First-principles data

crystal & case & theory & remark & atom-to-atom standard deviation σ of the Hf 4f chemical shift (initial state) [eV] \\
\hline
amorphous HfO2 on monolayer WSe2 & mean line of the regular Hf atoms inside the amorphous HfO2 in a stack & PBEsol on HSE06+D3(BJ) geometries & one small model of the interface; the frozen core made Hf's shifts 21% too large in test molecules & 0.28 \\
TiN(111)/orthorhombic Hf$_{0.5}$Zr$_{0.5}$O$_{2}$/TiN(111) stack & mean line of the regular Hf atoms 3 to 5.5 Å from the metal in the orthorhombic Hf0.5Zr0.5O2 in a stack & PBEsol on r2SCAN geometries & one small model of the interface; the frozen core made Hf's shifts 21% too large in test molecules & 0.25 \\
amorphous HfO$_{2}$ on an amorphous Al$_{2}$O$_{3}$ substrate & mean line of the regular Hf atoms inside the amorphous HfO2 in a stack & PBEsol on HSE06 geometries & one small model of the interface; the frozen core made Hf's shifts 21% too large in test molecules & 0.24 \\
amorphous Hf$_{0.5}$Zr$_{0.5}$O$_{2}$ on an amorphous SiO$_{2}$ substrate & mean line of the regular Hf atoms inside the amorphous Hf0.5Zr0.5O2 in a stack & PBEsol on HSE06 geometries & one small model of the interface; the frozen core made Hf's shifts 21% too large in test molecules & 0.23 \\
amorphous HfO2 and amorphous SiO2 between TiN(001) electrodes with 1.7 more O per nm² & mean line of the regular Hf atoms 3 to 5.5 Å from the metal in the amorphous HfO2 in a stack & PBEsol on r2SCAN geometries & one small model of the interface; the frozen core made Hf's shifts 21% too large in test molecules & 0.24 \\